DFT results

| compound | space group | functional | density of states within about 0.4 eV of the Fermi level [states/eV per atom] |
|---|---|---|---|
| monoclinic Au4Ag3In2 | No. 12 | OFR2 | 0.300 |